[ωB97M-V/SMD//B3LYP-D4] Si-N cleavage reaction in silicon nitride wet etching by aqueous H₂PO₄⁻ (model cluster Si(OH)₂F-NHSiH₃), associative attack at 1 molar etchant, with 3 more water molecules included explicitly (remark: this method missed its lab check; ωB97M-V's Si-N barriers are far below those from measured etch rates): Δ‡G at 25 °C (greatest increase from the reactants or any preceding local minimum) = 39.0 kJ/mol, log10 of the Eyring rate constant per bond (s⁻¹) at 25 °C and 1 M etchant = 6.0, log_10 of the per-bond second-order Eyring rate constant (M⁻¹ s⁻¹) at 25 °C in the dilute limit = 6.0
[DLPNO-CCSD(T)/CBS//B3LYP-D4 plus ωB97M-V/SMD solvation] oxidation of SiF₃-CH₂SiH₃ at its Si-C bond by HO₂⁻ ion in water (cluster model of SiC or SiCO), 3 additional explicit water molecules, 1 M etchant, stepwise oxidation (remark: this method missed its lab check): Δ‡G at 25 °C (greatest increase from the reactants or any preceding local minimum, counting those off the path) = 129.5 kJ/mol, log10 of the Eyring rate constant per bond (s⁻¹) at 25 °C and 1 M etchant = -9.9
[ωB97M-V/C-PCM//B3LYP-D4] aqueous-phase hydrolysis of the Ta-O linkage by H₃O⁺ in the TaO(OH)₂-OTaO(OH)₂ cluster representing Ta₂O₅, hydrolytic pathway, 1 M etchant, 6 added explicit waters (remark: this method missed its lab check; the metal has fewer neighbors than in many solids, so may react far more easily than its film; the metal may hold too few waters; ωB97M-V's barriers on metals are below measured ones; forms with a further bridge, which can be much lower, were left out): Δ‡G at 25 °C (greatest increase from the reactants or any preceding local minimum) = 86.0 kJ/mol, log10 of the Eyring rate constant per bond (s⁻¹) at 25 °C and 1 M etchant = -2.3
[LC-ωPBE-D3(BJ)/SMD//B3LYP-D4] aqueous cleavage of the Ti-N bond of Ti(OOH)(OH)2-NHTi(OH)3 (a cluster model of titanium nitride in peroxide) by OH⁻, hydrolytic pathway, 1 M etchant, 3 added explicit waters (remark: this method missed its lab check; the metal has fewer neighbors than in many solids, so may react far more easily than its film; the metal may hold too few waters; ωB97M-V's barriers on metals are below measured ones; forms with a further bridge, which can be much lower, were left out): Δ‡G at 25 °C (greatest increase from the reactants or any preceding local minimum) = 25.6 kJ/mol, log10 of the Eyring rate constant per bond (s⁻¹) at 25 °C and 1 M etchant = 8.3
[PBE0-D3(BJ)/SMD//B3LYP-D4] Si(OH)₂F–OSiH₃ + H2O (aqueous Si–O cleavage, SiO₂ cluster model), alt. to lowest path found, associative mechanism, pure H₂O, 4 additional explicit H₂O (remark: this method missed its lab check): Δ‡G at 25 °C (greatest increase from the reactants or any preceding local minimum) = 60.4 kJ/mol
[LC-ωPBE-D3(BJ)/SMD//B3LYP-D4] aqueous cleavage of the Si-O bond of Si(C₆H₅)(OH)₂-OSiH₃ (a cluster model of a low-k film or a silane's monolayer) by HF with H₃O⁺, associative reaction path, 1 M etchant as a preformed complex, 3 added explicit waters (remark: this method missed its lab check): Δ‡G at 25 °C (greatest increase from the reactants or any preceding local minimum) = 54.6 kJ/mol, log10 k (Eyring, per bond, k in s⁻¹, 25 °C, 1 M preassociated etchant) = 3.2
[r2SCAN-D4/SMD//B3LYP-D4] aqueous cleavage of the Si-Sb bond of SiF3-SbH2 (a cluster model of antimony-doped silicon) by water, associative mechanism, in pure water, 3 extra water molecules treated explicitly (remark: this method missed its lab check): Δ‡G at 25 °C (greatest increase from the reactants or any preceding local minimum) = 55.1 kJ/mol, log10 of the per-bond transition state theory rate in s⁻¹ at 25 °C in pure H2O = 3.1
[ωB97M-V/C-PCM//B3LYP-D4] the aqueous oxidation of the Ge-Ge bond of GeH2(OH)-GeH3 (a cluster model of germanium) by H2O2 with F⁻, 3 further explicit waters, etchant at 1 mol/L, its parts already together, an alternative to the lowest path found, multistep oxidation (remark: this method missed its lab check; rough, as a constrained structure stands in for a saddle; probably too high, as this functional overestimates saddles with a long O-O bond; ωB97M-V's barriers for Ge and SiGe are far above those from measured etch rates): Δ‡G at 25 °C (greatest increase from the reactants or any preceding local minimum) = 129.6 kJ/mol
[r2SCAN-D4/SMD//B3LYP-D4] H₃PO₄-mediated Si–N bond cleavage in the Si(NH₂)₂(OH)-NHSiH₃ cluster model of SiN_x in water, no additional explicit waters, 1 M etchant, associative pathway (remark: this method missed its lab check; probably overstates the barrier, as another protonated group would leave first; ωB97M-V's Si-N barriers are far below those from measured etch rates): Δ‡G at 25 °C (greatest increase from the reactants or any preceding local minimum) = 43.3 kJ/mol, log10 of the Eyring rate constant per bond (s⁻¹) at 25 °C and 1 M etchant = 5.2
[ωB97M-V/C-PCM//B3LYP-D4] oxidation by aqueous H₂O₂ of the Si–Si bond in silicon modeled as a SiH(SiH₃)₂–SiH₃ cluster, alternative to the lowest reaction path found, via single-step oxidation, 4 extra explicit waters, c(etchant) = 1 mol/L (remark: this method missed its lab check): Δ‡G at 25 °C (greatest increase from the reactants or any preceding local minimum) = 142.2 kJ/mol
[LC-ωPBE-D3(BJ)/SMD//B3LYP-D4] aqueous oxidation of an edge SiF₂-Si linkage in an H-terminated 10-atom Si cluster that represents the (100) surface, by H₂O₂ in the presence of NH₃, stepwise oxidation mechanism, with 3 additional explicit waters, etchant as a preformed complex at 1 M (remark: this method missed its lab check): Δ‡G at 25 °C (greatest increase from the reactants or any preceding local minimum) = 35.5 kJ/mol, log10 k (Eyring, per bond, k in s⁻¹, 25 °C, 1 M preassociated etchant) = 6.6
[r2SCAN-D4/SMD//B3LYP-D4] the aqueous cleavage of the Si-O bond of Si(NH2)(OH)2-OSiH3 (a cluster model of silicon oxynitride) by H2F3⁻, 3 further explicit waters, etchant at 1 mol/L, associative path (remark: this method missed its lab check; probably overstates the barrier, as another protonated group would leave first): Δ‡G at 25 °C (greatest increase from the reactants or any preceding local minimum) = 41.0 kJ/mol, log10 of the Eyring rate constant per bond (s⁻¹) at 25 °C and 1 M etchant = 5.6
[ωB97M-V/C-PCM//B3LYP-D4] cleavage of the Ta–O bond by aqueous F⁻ in the TaO(OH)₂-OTaO(OH)₂ cluster model of Ta₂O₅, no additional explicit waters, 1 M etchant, path with the incoming group binding the metal first (remark: this method missed its lab check; the metal has fewer neighbors than in many solids, so may react far more easily than its film; the metal may hold too few waters; with so few waters the barrier may be far off; ωB97M-V's barriers on metals are below measured ones; forms with a further bridge, which can be much lower, were left out): Δ‡G at 25 °C (greatest increase from the reactants or any preceding local minimum) = 104.1 kJ/mol, log10 of the Eyring rate constant per bond (s⁻¹) at 25 °C and 1 M etchant = -5.4
[r2SCAN-D4/SMD//B3LYP-D4] aqueous-phase hydrolysis of the Mo-O linkage by H₃O⁺ in the MoO₂(OH)-OMoO₂OH cluster representing MoO₃, hydrolytic pathway, 1 M etchant, 6 added explicit waters (remark: this method missed its lab check; the metal has fewer neighbors than in many solids, so may react far more easily than its film; the metal may hold too few waters; ωB97M-V's barriers on metals are below measured ones; forms with a further bridge, which can be much lower, were left out): Δ‡G at 25 °C (greatest increase from the reactants or any preceding local minimum) = 34.5 kJ/mol, log10 of the Eyring rate constant per bond (s⁻¹) at 25 °C and 1 M etchant = 6.7
[PBE0-D3(BJ)/SMD//B3LYP-D4] acid attack by aqueous H₃O⁺ on the silicon nitride model cluster SiF₃-N(SiH₃)₂ with hydrolysis of its Si–N bond, associative attack at 1 molar etchant, with 2 more water molecules included explicitly (remark: this method missed its lab check; ωB97M-V's Si-N barriers are far below those from measured etch rates): Δ‡G at 25 °C (greatest increase from the reactants or any preceding local minimum) = 71.9 kJ/mol, log10 of the Eyring rate constant per bond (s⁻¹) at 25 °C and 1 M etchant = 0.2
[r2SCAN-D4/SMD//B3LYP-D4] HF-mediated Ti–O bond scission in the TiO₂ model cluster Ti(OH)₃-OTi(OH)₃ in water, no additional explicit waters, 1 M etchant, path with the incoming group binding the metal first (remark: this method missed its lab check; the metal has fewer neighbors than in many solids, so may react far more easily than its film; the metal may hold too few waters; ωB97M-V's barriers on metals are below measured ones; forms with a further bridge, which can be much lower, were left out): Δ‡G at 25 °C (greatest increase from the reactants or any preceding local minimum) = 63.9 kJ/mol, log10 of the Eyring rate constant per bond (s⁻¹) at 25 °C and 1 M etchant = 1.6